hybrid DFT (HSE06) run on CuAl(PO4)F in P-1 finished: calculated lowest direct bandgap = 4.18 eV
a hydrogen-like model (on r2SCAN+rVV10's band mass) run on Hf2SnO5 in Pca2_1, scandium on the hafnium site (Sc_Hf) (remark: a hydrogen-like estimate) finished: ionisation energy of the defect's deepest level with respect to the closer band edge = 0.06 eV, dopant acceptor ionisation energy from the valence-band edge = 0.06 eV
DFT (r2SCAN) run on YZr3N4 in P6_3mc finished: incompressibility = 233 GPa
r2SCAN+rVV10 run on Tl2YSb4O12Cl in Cm finished: mass per unit volume = 7.11 g/cm^3, energy above the convex hull of competing phases = 91 meV atom⁻¹, energy of cohesion = 4.52 eV/atom
DFT (r2SCAN) run on SrLaAlTiO6 in F-43m finished: incompressibility = 200 GPa
DFT (r2SCAN) run on Ca3Sc4O9 in Amm2, (011) surface finished: γ_surf = 1.5 J/m2
r2SCAN+rVV10 run on KZr2Se4 in Cmcm finished: Wulff-shape surface energy Σγ_hkl A_hkl/ΣA_hkl = 0.55 J/m2, Wulff area fraction of the main facet family = 41 %, equilibrium morphology flatness = 1.19, elongation ratio of the Wulff shape = 1.05, sphericity (Wulff construction) = 0.90, E_form (5 nm NP) = -1.444 eV/atom
DFT (r2SCAN) run on KNa2Cu3P2 in R-3m, neutral vacancy on the copper sublattice (V_Cu) finished: change in net spin moment caused by a single vacancy = 0.71 μ_B
DFT (r2SCAN) run on Sc4GeN3 in P63/mmc finished: formation energy per atom = -1.8 eV/atom
r2SCAN+U run on Cu2Mg22MnO28 in C2/m finished: mean atomic volume = 10 Å^3/atom
r2SCAN+rVV10 run on TlO(OH) in Pnma finished: formation energy per atom = -0.9 eV/atom
hybrid DFT (HSE06) run on PbSiC2 in P3m1 finished: calculated E_gap = 1.5 eV
DFT (r2SCAN) run on ScTiRu4AlSi in P4/mmm, (111) surface finished: work function φ = 4.0 eV
r2SCAN+D4 run on TaTe2 (tantalum ditelluride) in C2/m finished: elongation ratio of the Wulff shape = 1.16, equilibrium morphology flatness = 2.2, Wulff area fraction of the main facet family = 42 %, Wulff-shape surface energy Σγ_hkl A_hkl/ΣA_hkl = 0.34 J/m2, E_form (5 nm NP) = -0.338 eV/atom, sphericity (Wulff construction) = 0.82
DFT (r2SCAN) run on Zr11C10O2 in P-3m1 finished: G = 147 GPa, Young's modulus = 360 GPa
DFT (r2SCAN) run on Fe6Sb3As in P6_3/m finished: formation energy per atom = 0.1 eV/atom
hybrid DFT (HSE06) run on Rb2Zn3Mo6O16 in P-3m1 finished: calculated lowest direct bandgap = 2.82 eV
DFT (r2SCAN) run on PoO2 (polonium dioxide) in Pbca finished: mass per unit volume = 8.83 g/cm^3, energy above the convex hull of competing phases = -141 meV atom⁻¹, energy of cohesion = 3.71 eV/atom; vs expt.: PoO2 (Fm-3m): density = 8.96 g/cm³
BEEF-vdW, on RPBE's structures run on 1T-manganese diselenide (0001) surface in P-3m1, slab: large finished: energy of adsorption E_ad of oxygen at the BEEF-vdW level = 1.92 eV, ΔE_OOH* (BEEF-vdW) = 4.67 eV, BEEF-vdW adsorption energy difference E_ads(O) − E_ads(OOH) = -2.75 eV
DFT (r2SCAN) run on MgCoGe in P4/nmm finished: G = 57 GPa, Young's modulus = 142 GPa
r2SCAN+U+rVV10 run on Ti2Sn2F15 (001) surface in P1 finished: γ_surf = 0.1 J/m2
DFT (r2SCAN) run on Hf2Pb2N in P-3m1 finished: G = 28 GPa, Young's modulus = 72 GPa
DFT (r2SCAN) run on AgBi2O4 in P4/ncc finished: incompressibility = 43 GPa
DFT (r2SCAN) run on Ti9GeS16 in P-3m1 finished: mass per unit volume = 3.38 g/cm^3, energy above the convex hull of competing phases = 26 meV atom⁻¹, energy of cohesion = 5.06 eV/atom, DOS at E_F = 0.49 per eV per atom
r2SCAN+U run on NiTi2O6 in P4_2/mnm finished: mean atomic volume = 10 Å^3/atom
r2SCAN+rVV10 run on CuAlCOCl4 in P-1 finished: position of the hole polaron level relative to the valence band edge = 2.11 eV, STH binding energy = 0.80 eV
DFT (r2SCAN) run on TaAu2 in Immm finished: mass per unit volume = 18.57 g/cm^3, energy above the convex hull of competing phases = 46 meV atom⁻¹, energy of cohesion = 4.99 eV/atom, DOS at E_F = 0.33 per eV per atom
DFT (r2SCAN) run on Sr2C3 in I-43d finished: net magnetic moment μ = 0.0 Bohr magnetons per atom
DFT (r2SCAN) run on Zr4Fe7Si in Pnnm finished: mean atomic volume = 15 Å^3/atom
DFT (r2SCAN) run on Rb2Ni9In11 in R-3m finished: G = 26 GPa, Young's modulus = 62 GPa
DFT (PBEsol) run on PdPt3Sc4O14 in R-3m finished: incompressibility = 220 GPa
DFT (r2SCAN) run on Sn3SiO4(PO4)2 in P2_12_12_1 finished: mass per unit volume = 4.23 g/cm^3, energy above the convex hull of competing phases = 74 meV atom⁻¹, energy of cohesion = 5.24 eV/atom